First-principles data

- A7 P [R$\bar{3}$m], biaxial ε$_{∥}$ = -2%, (0001) plane: LDA power reflection coefficient at 589 nm 61.60 %, refractive index at a wavelength of 589 nm 4.645, extinction coefficient κ (λ = 589 nm) 4.065, refractive index at a wavelength of 193 nm 1.031, extinction coefficient κ (λ = 193 nm) 3.175 [experimental value: unstrained P (I-43m): refractive index 2.1442 (at 589 nm, isotropic form)]
- HfAg$_{2}$Cs$_{2}$S$_{4}$ [C222]: PET-MAD-S 1.6 (machine-learned potential) formation energy -1.25 eV/atom
- PtZrGe$_{2}$ [P4/nmm]: TM power reflection coefficient at 589 nm 64.36 %, refractive index at a wavelength of 589 nm 3.063, extinction coefficient κ (λ = 589 nm) 4.227, refractive index at a wavelength of 193 nm 1.697, extinction coefficient κ (λ = 193 nm) 2.324
- CSe$_{2}$ [Pa$\bar{3}$]: GW (G0W0@PBE) calculated band gap E$_{g}$ 4.28 eV
- Eu$_{4}$Sb$_{2}$O [I4/mmm], biaxial ε$_{∥}$ = +2.4%, (001) plane: PBEsol+SOC magnetization M 3.97 Bohr magnetons per atom
- FeHfBC [P4/nmm], biaxial ε$_{∥}$ = +3%, (001) plane: r2SCAN+SOC (remark: not the ground state) magnetization M 0.32 Bohr magnetons per atom
- HgCd4Se5 [I-4]: TPSSh calculated E$_{g}$^dir 1.036 eV
- InAu$_{2}$Ag$_{6}$ [Immm], cell parameters taken from Cu$_{2}$Ag$_{6}$In: PBEsol near-Fermi-level density of states (DOS, window half-width ≈ 0.2 eV) 0.279 states/eV per atom
- In$_{5}$CN$_{4}$ [I4/m]: WC calculated band gap E$_{g}$ 0.00 eV
- InAuCuPd [Pmmm]: LDA calculated band gap E$_{g}$ 0.00 eV
- Pb$_{5}$Zn$_{2}$S$_{5}$Se$_{2}$ [Cm]: r2SCAN formation energy -0.67 eV/atom
- CaCd$_{3}$O$_{4}$ [Cmmm], biaxial ε$_{∥}$ = -0.5%, (001) plane: PBEsol calculated E$_{g}$^dir 0.163 eV
- W$_{3}$MoS$_{3}$Se$_{5}$ [P3m1]: rev-vdW-DF2 formation energy -0.71 eV/atom
- In$_{3}$Cd$_{2}$ZnV [C2/m]: r2SCAN near-Fermi-level density of states (DOS, window half-width ≈ 0.2 eV) 0.354 states/eV per atom
- ZnMnCaF$_{6}$ [P312]: MACE-MPA-0 (machine-learned potential) (remark: without LO-TO splitting) maximum zone-center phonon frequency (no LO-TO splitting) 419 cm⁻¹
- Sn7S5SeTe [R3m], on the lattice of Pb7S5SeTe: r2SCAN mean NN distance 2.856 Å, average of the 6 shortest interatomic distances from the Sn site 3.056 Å
- Li$_{3}$Ge [Fm$\bar{3}$m]: PBEsol elastic stiffness constant C$_{44}$ 46.52 GPa, isotropic Poisson ratio (VRH) 0.205
- SrCd5 [F-43m]: PBEsol volume per atom 24.3 Å³/atom
- Sn$_{2}$Pb$_{4}$ZnMgSe$_{4}$S$_{4}$ [Pm], pressurized to 4 GPa: PET-MAD-S 1.6 (machine-learned potential) volume per atom 23.5 Å³/atom
- Cr2Pd3Pt3 [Fmmm], spins alternating (010) planes: r2SCAN magnetization M 0.00 Bohr magnetons per atom
- Ge$_{3}$SeTe$_{2}$ [I4/mmm]: SevenNet-0 (machine-learned potential) lowest optical-branch frequency at the BZ center (negative for an imaginary mode) -114.4 cm⁻¹
- C$_{14}$H$_{14}$N$_{4}$O$_{6}$ [P$\bar{1}$], pressurized to 1 GPa: DD-RSH-CAM calculated E$_{g}$^dir 5.931 eV
- InB2N2Sb [P3m1]: r2SCAN+rVV10 volume per atom 14.3 Å³/atom
- PdNi2 [P-3m1], +1.5% biaxial strain in the (0001) plane, other dimensions held: PBEsol magnetization M 0.57 Bohr magnetons per atom
- TaTiO$_{4}$ [P2$_{1}$/c]: MACE-MPA-0 (machine-learned potential) formation energy -3.02 eV/atom
- tetragonal SnSrO$_{3}$ [I4/mcm], pressurized to 1.5 GPa: PBEsol median photon energy of the optical transitions 8.629 eV
- Ni$_{2}$FeTa [P4/mmm]: r2SCAN formation energy -0.13 eV/atom
- RuW$_{2}$Ta$_{3}$ [Cmmm]: PET-OMat-S (machine-learned potential) formation energy -0.24 eV/atom
- Nb3Si [I-4]: r2SCAN near-Fermi-level density of states (DOS, window half-width ≈ 0.4 eV) 0.754 states/eV per atom
- BiTiO$_{3}$ [Pm$\bar{3}$m]: SevenNet-0 (machine-learned potential) volume per atom 12.5 Å³/atom
- HgMg$_{2}$C$_{3}$N$_{6}$ [C2/m]: mTASK direction-averaged hole mass m$_{h}$ (harmonic mean) 0.868 m_0
- fluorite-type Sn$_{2}$Pt [Fm$\bar{3}$m], (111) biaxial strain, ε$_{∥}$ = +1.5%, ε$_{⊥}$ = 0: HSE06 near-Fermi-level density of states (DOS, window half-width ≈ 0.2 eV) 0.283 states/eV per atom, ⟨v$_{F}$⟩ 10.56 10⁵ m/s, strain energy per atom 7.432 meV atom⁻¹, half-trace of the in-plane stress tensor (compression negative) 3.411 GPa